{"compound": "C", "space_group": "Fd-3m", "system": "complex formed by substitutional As and substitutional As (As_{C}–As_{C})", "method": "DFT (r2SCAN)", "(2+/1+) charge transition level above the VBM [eV]": 2.88}
{"compound": "β-SiB3", "system": "Si vacancy (V_{Si}), site 8h at 0 0.15 0.0", "method": "DD-RSH-CAM", "remark": "further charges may be stable", "(0/1-) charge transition level above the VBM [eV]": 1.47, "(0/1-) charge transition level below the CBM [eV]": 0.67}
{"compound": "norsethite BaMg(CO3)2", "space_group": "R-3c", "system": "vanadium replacing Mg", "method": "r2SCAN with HSE06 band edges", "(0/1-) charge transition level above the VBM [eV]": 5.58, "(0/1-) charge transition level below the CBM [eV]": 0.70, "(1-/2-) charge transition level above the VBM [eV]": 5.89, "(1-/2-) charge transition level below the CBM [eV]": 0.39}
{"compound": "ferroselite (FeSe2)", "system": "H interstitial (H_{i})", "method": "hybrid DFT (HSE06)", "(1+/1-) charge transition level above the VBM [eV]": 1.08, "(1+/1-) charge transition level below the CBM [eV]": 0.51}